Calculated properties

Task: estimate the HSE06 on r2SCAN geometries result for an O atom (bonded to 3 In; 2.62 Å from the defect) at an O vacancy holding one H (charge -1; as H on metal; the missing O was bonded to 2 In, 1 Ga and 1 Zn; nearest metals In at 1.5 Å, In at 1.8 Å, In at 2.6 Å, In at 2.8 Å and Ga at 3.4 Å) in a-In–Ga–Zn–O with cation ratio In:Ga:Zn = 2:3:1 (remark: such values missed their lab check; a learned potential made the glass; metals trap two of the electrons, and in HSE06 such forms are almost never as stable as charge +1).
Answer: nuclear quadrupole coupling constant C_Q of ¹⁷O 5.77 MHz

Task: estimate the HSE06 ΔSCF on r2SCAN geometries result for a Ga atom (neighbours O at 1.83, 1.83 and 1.84 Å; H at 1.64 Å; nearest metal Zn at 2.93 Å; 1.64 Å from the defect) at an O vacancy holding one H (charge +1; as H on metal; the missing O was bonded to 1 Ga and 3 Zn; nearest metals Ga at 1.8 Å, Zn at 2.1 Å, Zn at 2.3 Å, Zn at 2.8 Å and Zn at 2.9 Å) in a-InGaZnO4 (cooling rate 270 K/ps) (remark: not checked against measurements; a learned potential made the glass; without the cell's charged background, about 0.2 eV higher per unit of positive charge).
Answer: Ga 2p BE shift vs. mean Ga BE of the defect-free film -0.15 eV

Task: estimate the RPBE//rev-vdW-DF2 result for NH3* → NH2* + H* on EtCp-precovered Ru(0001) (1.9 EtCp/nm²) (lateral cell area: 1.59 nm²) (remark: not checked against measurements).
Answer: reaction energy for separately adsorbed reactants and products -0.16 eV

Task: estimate the r2SCAN + T-matrix and Boltzmann transport result for interstitial O in zincblende GaAs (F-43m, cubic) (charge state 0, 1×10²⁰ defects per cm³) (remark: this method missed its lab check; rough, as an atom is too loosely held to be harmonic; its structure depends on the supercell's size).
Answer: phononic thermal conductivity kph at 200 K 42.6 W/m-K, phononic thermal conductivity kph at 400 K 23.1 W/m-K and phononic thermal conductivity kph at 600 K 15.6 W/m-K

Task: estimate the RPBE result for C at the coincidence interface of Mo(110) with Ru(0001) (one solute atom per 1.05 nm², matched at 15:16 surface cells, rotated by 24.7°, Ru strained by 3% and 0.9%) (remark: not checked against measurements; an idealized interface, with no sites tried inside the Ru).
Answer: ΔE_seg for the lowest-energy segregation site, bulk Mo interstitial reference (negative = attractive) -1.06 eV

Task: estimate the r2SCAN+rVV10 result for the reaction AlMe3 → AlMe2* + Me* (dissociative adsorption) on clean rhodium (111) surface (lateral cell area of 0.99 nm²) (remark: r2SCAN+rVV10's magnetism here may be an artefact).
Answer: ZPE contribution to the surface reaction barrier Ea, referenced to the adsorbed reactant -0.02 eV, ZPE correction to the transition state energy, referenced to the separated reactants 0.03 eV, ZPE correction to the adsorption energy of the unreacted adsorbed state 0.04 eV and ZPE correction to the reaction energy, separated reactants → product 0.02 eV

Q: What does ωB97M-V/SMD//B3LYP-D4 give for the INT2 structure on the aqueous-phase pathway for Ge–O scission of Ge(OH)2F-OGe(OH)3 (a molecular model of GeO2) by the HF2⁻ anion (3 further explicit waters, etchant at 1 mol/L, associative path; at this point: adduct)?
A: The Wiberg bond order between the central Ge and the leaving O is 0.52, the partial charge on the central Ge from IAO population analysis is 1.78 e and the IAO partial charge of the leaving oxygen atom is -0.94 e.

Q: What does r2SCAN+rVV10 give for antipolar orthorhombic (Pbca) Hf0.5Zr0.5O2 with Si on 6.25% of the cation sites (clamped to the polar phase's (001) plane at -2% biaxial strain, in its own lowest orientation, one quasi-random Hf15Zr15Si2O64 cell) (remark: not checked against measurements)?
A: The ΔE vs. polar Pca21 film is -11.5 meV per formula unit.